* cubic GaP, lithium at the gallium position (LiGa), ground-state configuration in each charge state: HSE06 (remark: not checked against measurements) E(-/2-) - E_VBM 0.43 eV, shift per unit pressure of the (-1/-2) defect level measured from the valence band edge, ET − EV -8 meV/GPa, pressure derivative of the (-1/-2) level depth below the conduction-band minimum -12 meV/GPa
* HfO2 [Pca2_1, No. 29], iridium at the hafnium position (IrHf): G₀W₀@r2SCAN + r2SCAN relaxation energies (remark: spin-orbit coupling matters here, and is left out; less sure for a partly filled d or f shell; the host's gap may be too narrow; not converged with the cell's size; not checked against measurements) acceptor ionization energy (0/-) 2.71 eV, E(-/3-) - E_VBM 4.22 eV
* tetragonal BaTiO3, arsenic in an interstitial position (As_i): G₀W₀@r2SCAN + r2SCAN relaxation energies (remark: the perfect host is probably unstable at 0 K; a lower state may be missing; a charge may not be stable; the host's gap is unsure; not converged with the cell's size; not checked against measurements) E(4+/3+) - E_VBM 1.04 eV
* CdI2-type HfS2, niobium at the hafnium position (NbHf): G₀W₀@r2SCAN + r2SCAN+rVV10 relaxation energies (remark: less sure for a partly filled d or f shell; not converged with the cell's size; not checked against measurements) E(+/0) - E_VBM 1.20 eV
* SH-for-N substitution in a suspended h-BN monolayer: rev-vdW-DF2 (remark: such values missed their lab check) E(+/0) - E_VBM -0.52 eV, (+1/0) transition level referenced to vacuum -6.49 eV, acceptor ionization energy (0/-) 5.01 eV, (0/-1) transition level referenced to vacuum -0.97 eV
* ordered Hf0.5Zr0.5O2 [P2_1, No. 4], silicon at the hafnium position (SiHf), alloy with ordered site occupancies: HSE06 (remark: a charge may not be stable; the host's gap may be too narrow) acceptor ionization energy (0/-) 4.93 eV, E_CBM - E(0/-) 0.82 eV, E(-/2-) - E_VBM 4.97 eV, E_CBM - E(-/2-) 0.78 eV
* diamond-cubic Ge, complex of hydrogen in an interstitial position and substitutional tin (H_i–Sn_Ge), total magnetic moment 0 μB for q = +1 and 1 μB for q = 0, metastable configuration at q = 0: HISS (remark: one charge is never the lowest (negative U); the pair isn't bound at some charges; this method missed its lab check) E(+/0) - E_VBM 0.92 eV, donor ionization energy (+/0) 0.14 eV
* Ru on S's site in free-standing monolayer 2H-MoS2: HSE06 (remark: a charge is only barely stable; such values missed their lab check) acceptor ionization energy (0/-) 2.19 eV, E_CBM - E(0/-) 0.03 eV, (0/-1) transition level referenced to vacuum -4.18 eV
* Pt-site Mo in free-standing 1T-PtSe2 single layer: r2SCAN+rVV10 (remark: such values missed their lab check) E(+/0) - E_VBM 0.35 eV, donor ionization energy (+/0) 1.22 eV, (+1/0) transition level referenced to vacuum -5.60 eV, acceptor ionization energy (0/-) 1.15 eV, E_CBM - E(0/-) 0.42 eV, (0/-1) transition level referenced to vacuum -4.80 eV
* w-InN, arsenic at the indium position (AsIn): HSE06 + a hydrogenic model with r2SCAN's band mass (remark: an unsure finite-size correction; this method missed its lab check) E(2+/+) - E_VBM 0.66 eV, E_CBM - E(2+/+) 0.02 eV, E(+/0) - E_VBM 0.68 eV, donor ionization energy (+/0) 0.00 eV
* α-Si3N4, vanadium at the silicon position, 6c site, 4-fold coordinated by nitrogen, average site–N distance 1.74 Å: DD-RSH-CAM (remark: less sure for a partly filled d or f shell; this method missed its lab check) E(+/0) - E_VBM 1.39 eV, donor ionization energy (+/0) 5.86 eV, acceptor ionization energy (0/-) 2.88 eV, E_CBM - E(0/-) 4.37 eV
* substitutional Cl on the Se site in freestanding InSe monolayer: rev-vdW-DF2 (remark: depends on the cell's size; such values missed their lab check) acceptor ionization energy (0/-) 1.75 eV, E_CBM - E(0/-) -0.28 eV, (0/-1) transition level referenced to vacuum -4.41 eV
* extra Rh atom in fluorosilicate glass (SiOF) with 7% F, lowest-energy site per supercell, averaged over supercells: DD-PBE0 on r2SCAN geometries (remark: not checked against measurements; the glass is a bond-switching model) E(3+/2+) - E_VBM 0.20 eV, E(2+/+) - E_VBM 3.03 eV, E(+/0) - E_VBM 7.41 eV, acceptor ionization energy (0/-) 8.06 eV
* ferroelectric LiNbO3 [R3c, No. 161], carbon at the niobium position (CNb): r2SCAN with HSE06 band edges (remark: the host's gap is unsure; the carriers probably lie mostly on the host's atoms; this method missed its lab check) E(3+/-) - E_VBM 1.55 eV, E_CBM - E(3+/-) 3.48 eV
* α-Al2O3 [R-3c, No. 167], fluorine in an interstitial position (F_i): DD-RSH-CAM (remark: a lower state may be missing; the carriers may be the host's own; a charge may not be stable; the host's gap may be too wide; this method missed its lab check) E(3+/2+) - E_VBM 1.69 eV, E_CBM - E(3+/2+) 8.29 eV
* tungstenite (WS2) [P6_3/mmc, No. 194], indium at the tungsten position (InW): DD-RSH-CAM (remark: this method missed its lab check) acceptor ionization energy (0/-) 0.42 eV, E_CBM - E(0/-) 1.20 eV, E(-/2-) - E_VBM 1.14 eV, E_CBM - E(-/2-) 0.48 eV